Task: estimate the r2SCAN result for orthorhombic ZrVO₄ (Pmc2₁, #26) (remark: doubtful: it includes the strain energy of another functional's geometry).
Answer: energy of formation -3.01 eV/atom

Task: estimate the PBEsol result for hexagonal HfMoS₄ (P-6m2, #187) (remark: doubtful: it includes the strain energy of another functional's geometry).
Answer: energy of formation -1.11 eV/atom